First-principles data

Q: What does r2SCAN meta-GGA give for Ta2Nb3Al (Cmmm)?
A: The states at the Fermi level is 1.01 per eV per atom.

Q: What does r2SCAN meta-GGA give for La2Ni3Si2 (C2/m)?
A: The states at the Fermi level is 0.65 per eV per atom.

Task: estimate the r2SCAN meta-GGA result for Pd3ZnIn3 (R-3m).
Answer: states at the Fermi level 0.39 per eV per atom

Task: estimate the r2SCAN meta-GGA result for YAg$_6$In$_6$ intermetallic (Immm, no. 71).
Answer: states at the Fermi level 0.29 per eV per atom

Task: estimate the r²SCAN+rVV10 result for Ba2SiS (Cmcm).
Answer: states at the Fermi level 0.21 per eV per atom

Task: estimate the r2SCAN meta-GGA result for La$_2$YGaN (lanthanum yttrium gallium nitride) (P4/mmm, no. 123).
Answer: states at the Fermi level 0.42 per eV per atom

Q: What does r2SCAN meta-GGA give for NiAu$_5$Zn$_4$ intermetallic (P4/mmm, no. 123)?
A: The states at the Fermi level is 0.32 per eV per atom.

Q: What does r²SCAN+rVV10 give for Sn$_3$Te (tin telluride) (P4/mmm, no. 123)?
A: The states at the Fermi level is 0.37 per eV per atom.

Q: What does r2SCAN meta-GGA give for Ag3HfF8 (Pm-3m)?
A: The states at the Fermi level is 0.70 per eV per atom.

Q: What does r2SCAN meta-GGA give for Ca$_8$Au$_2$Sn intermetallic (C2/m, no. 12)?
A: The states at the Fermi level is 0.51 per eV per atom.

Task: estimate the r2SCAN meta-GGA result for TiTaMnFe intermetallic (F$\bar{4}$3m, no. 216).
Answer: states at the Fermi level 0.23 per eV per atom

Task: estimate the r2SCAN meta-GGA result for MgRh intermetallic (C2/m, no. 12).
Answer: states at the Fermi level 0.34 per eV per atom

Q: What does r2SCAN meta-GGA give for MnFe$_3$Ni$_6$ intermetallic (P2$_1$/m, no. 11)?
A: The states at the Fermi level is 0.53 per eV per atom.

Q: What does r2SCAN meta-GGA give for Zr$_5$Ga$_2$Sb (zirconium gallium antimonide) (I4/mcm, no. 140)?
A: The states at the Fermi level is 0.95 per eV per atom.

Task: estimate the r2SCAN meta-GGA result for Ni$_2$PtZn$_4$ intermetallic (I4/mmm, no. 139).
Answer: states at the Fermi level 0.28 per eV per atom

Q: What does r2SCAN meta-GGA give for W3Mo3B4 (Amm2)?
A: The states at the Fermi level is 0.45 per eV per atom.

Q: What does r2SCAN meta-GGA give for Co2Ni9Pd (P4/mmm)?
A: The states at the Fermi level is 1.08 per eV per atom.

Task: estimate the r2SCAN meta-GGA result for Pd$_5$AgAs$_2$ (palladium silver arsenide) (Immm, no. 71).
Answer: states at the Fermi level 0.43 per eV per atom

Q: What does r2SCAN meta-GGA give for BaAg$_2$Au intermetallic (R3m, no. 160)?
A: The states at the Fermi level is 0.28 per eV per atom.

Q: What does r2SCAN meta-GGA give for Lu₄PuN₅ (I4/mmm)?
A: The states at the Fermi level is 0.049 per eV per atom.

Q: What does r2SCAN meta-GGA give for YScNi2Si4 (Amm2)?
A: The states at the Fermi level is 0.35 per eV per atom.

Q: What does r2SCAN meta-GGA give for Ca$_3$NiAg intermetallic (P2$_1$/m, no. 11)?
A: The states at the Fermi level is 0.60 per eV per atom.

Task: estimate the r2SCAN meta-GGA result for HfZrTiPd$_4$As$_4$ (Pm, no. 6).
Answer: states at the Fermi level 0.14 per eV per atom

Task: estimate the r2SCAN meta-GGA result for YbRh2Ge2 (I4/mmm).
Answer: states at the Fermi level 0.49 per eV per atom

Task: estimate the r2SCAN meta-GGA result for Sr$_2$Ni$_8$P (strontium nickel phosphide) (Amm2, no. 38).
Answer: states at the Fermi level 0.65 per eV per atom

Task: estimate the r2SCAN meta-GGA result for La3Mg2Co (Cmmm).
Answer: states at the Fermi level 0.92 per eV per atom

Task: estimate the r2SCAN meta-GGA result for PtInSi (platinum indium silicide) (P4/nmm, no. 129).
Answer: states at the Fermi level 0.30 per eV per atom

Q: What does r²SCAN+rVV10 give for Ag$_2$Sb$_3$Te$_3$Se$_2$ (I4/mmm, no. 139)?
A: The states at the Fermi level is 0.30 per eV per atom.

Task: estimate the r²SCAN+rVV10 result for CsNiS (cesium nickel sulfide) (C2/m, no. 12).
Answer: states at the Fermi level 0.29 per eV per atom

Task: estimate the r2SCAN meta-GGA result for Hf$_5$Ga intermetallic (Cmmm, no. 65).
Answer: states at the Fermi level 0.98 per eV per atom

Task: estimate the r2SCAN meta-GGA result for Ba$_2$Zn$_5$Si$_3$ (barium zinc silicide) (P4mm, no. 99).
Answer: states at the Fermi level 0.26 per eV per atom

Q: What does r2SCAN meta-GGA give for MnTeSe (F$\bar{4}$3m, no. 216)?
A: The states at the Fermi level is 0.15 per eV per atom.